dielectric-dependent range-separated hybrid r2SCAN gives Co_S point defect in suspended monolayer 2H-MoS<sub>2</sub> (remark: such values missed their lab check) a transition level above valence band (+1/0) of 1.03 eV, a transition level below conduction band (+1/0) of 1.72 eV, a transition level relative to the vacuum level (+1/0) of -5.62 eV, a transition level above valence band (0/-1) of 2.18 eV, a transition level below conduction band (0/-1) of 0.57 eV and a transition level relative to the vacuum level (0/-1) of -4.47 eV. HISS predicts that Te<sub>O</sub> in monoclinic hafnium oxide (P2<sub>1</sub>/c, monoclinic) (O site surrounded by 4 Hf atoms averaging 2.20 Å away, m<sub>tot</sub>(q = +6) = 0 μB, m<sub>tot</sub>(q = +5) = 1 μB) (remark: it has rearranged away from the named sites; one charge is never the lowest (negative U); an unsure charge correction; this method missed its lab check) has a transition level above valence band (+6/+5) of 1.72 eV and a transition level below conduction band (+6/+5) of 4.85 eV. HSE06 gives Pd<sub>Si</sub> in 4H-silicon carbide (hexagonal Si site, spin moment 2 μB in charge state 0 and 3 μB in charge state -1) a transition level above valence band (0/-1) of 1.50 eV and a transition level below conduction band (0/-1) of 1.64 eV. DD-r2SCAN gives v<sub>Hf</sub> in hafnon (hafnium silicate) (net magnetization 1 μB (q = -3), 0 μB (q = -4)) (remark: one charge is never the lowest (negative U)) a transition level above valence band (-3/-4) of 2.79 eV and a transition level below conduction band (-3/-4) of 5.80 eV. HSE06 predicts that Cr<sub>Zr</sub> in HZO (HfZrO<sub>4</sub>) (P-1, triclinic) (alloy with ordered site occupancies) (remark: less sure for a partly filled d or f shell; the host's gap may be too narrow; this method missed its lab check) has a transition level above valence band (-1/-2) of 4.51 eV and a transition level below conduction band (-1/-2) of 0.94 eV. r2SCAN+rVV10 with HSE06 band edges gives Mn<sub>i</sub> in alpha-germanium telluride (remark: a lower state may be missing; spin-orbit coupling matters here, and is left out; less sure for a partly filled d or f shell; this method missed its lab check) a transition level above valence band (+2/+1) of 0.35 eV and a transition level below conduction band (+2/+1) of 0.37 eV. r2SCAN predicts that a vacancy of Ga next to interstitial F in wurtzite GaN (P63mc) (in its lowest form at each charge) (remark: not checked against measurements) has a transition level above valence band (-1/-2) of 1.54 eV, a pressure coefficient of the transition level's height above the valence band (-1/-2) of 7 meV/GPa and a pressure coefficient of the transition level's depth below the conduction band (-1/-2) of 29 meV/GPa. r2SCAN predicts that the O<sub>i</sub>–O<sub>i</sub> complex in IGZO (InGaZnO<sub>4</sub>) (P2/m, monoclinic) (cation-ordered supercell, global-minimum configuration found per charge state) (remark: the pair may not be bound; not checked against measurements) has a transition level above valence band (0/-2) of 1.43 eV, a pressure coefficient of the transition level's height above the valence band (0/-2) of -13 meV/GPa and a pressure coefficient of the transition level's depth below the conduction band (0/-2) of 33 meV/GPa. DD-r2SCAN predicts that interstitial vanadium (V, which isn't a vacancy) in diamond cubic Si (Fd-3m) (net spin 3 μB at charge +2 and 4 μB at charge +1) (remark: this level is far from its measurements) has a transition level above valence band (+2/+1) of 0.40 eV and a transition level below conduction band (+2/+1) of 0.74 eV. HSE06 gives P<sub>i</sub> in CuAu-ordered GaAlAs<sub>2</sub> (alloy with ordered site occupancies) (remark: a lower state may be missing; this method missed its lab check) a transition level above valence band (+1/-1) of 0.85 eV and a transition level below conduction band (+1/-1) of 1.00 eV. DD-RSH-CAM + a hydrogenic model with r2SCAN's band mass predicts that Hf<sub>In</sub> in w-indium nitride (remark: an unsure finite-size correction; spin-orbit coupling matters here, and is left out; less sure for a partly filled d or f shell; this method missed its lab check) has a transition level above valence band (+1/0) of 0.68 eV and a transition level below conduction band (+1/0) of 0.00 eV. DD-RSH-CAM gives Ar<sub>i</sub> in rutile tin dioxide (remark: the carriers may be the host's own; a lower state may be missing; the host's gap may be too wide; this method missed its lab check) a transition level above valence band (+2/0) of 2.54 eV and a transition level below conduction band (+2/0) of 1.60 eV. r2SCAN+rVV10+SOC gives Sn_ad on free-standing ML 2H-MoTe<sub>2</sub> (remark: such values missed their lab check) a transition level above valence band (+2/+1) of -0.31 eV, a transition level below conduction band (+2/+1) of 1.34 eV, a transition level relative to the vacuum level (+2/+1) of -5.25 eV, a transition level above valence band (+1/0) of 0.34 eV, a transition level below conduction band (+1/0) of 0.70 eV and a transition level relative to the vacuum level (+1/0) of -4.61 eV. DD-RSH-CAM predicts that Pd<sub>i</sub> in α-alumina (remark: a lower state may be missing; less sure for a partly filled d or f shell; the host's gap may be too wide; this method missed its lab check) has a transition level above valence band (+2/+1) of 4.82 eV, a transition level below conduction band (+2/+1) of 5.16 eV, a transition level above valence band (+1/0) of 5.73 eV, a transition level below conduction band (+1/0) of 4.25 eV, a transition level above valence band (0/-2) of 8.28 eV and a transition level below conduction band (0/-2) of 1.70 eV. r2SCAN with HSE06 band edges predicts that Ti<sub>i</sub> in sinoite (disilicon dinitride oxide) (remark: a lower state may be missing; less sure for a partly filled d or f shell; the host's gap may be too narrow; the guest may have taken a host atom's site) has a transition level above valence band (-1/-2) of 5.34 eV and a transition level below conduction band (-1/-2) of 1.27 eV. HSE06 predicts that Na_W point defect in suspended monolayer 2H-WS<sub>2</sub> (remark: a charge is only barely stable; such values missed their lab check) has a transition level above valence band (-1/-2) of 2.30 eV, a transition level below conduction band (-1/-2) of 0.06 eV and a transition level relative to the vacuum level (-1/-2) of -3.81 eV.